First-principles data

Hf3Si3N8 (R3) by DFT-PBEsol => calculated widest gap near the Fermi level 2.628 eV, calculated gap between filled and empty levels 2.628 eV
tetragonal Cs1 Li1 O4 Te1 (I$\bar{4}$) by HSE06@PBE => calculated widest gap near the Fermi level 4.656 eV, calculated gap between filled and empty levels 4.656 eV